1. NbVPd₂ in P4/mmm: r2SCAN meta-GGA maximum integrated spin magnetization within an atomic sphere 1.43 Bohr magnetons
2. Mg₂Ni in I4/mcm: r2SCAN meta-GGA optical dielectric constant (real part, 633 nm) -3.9, ε″(633 nm) 16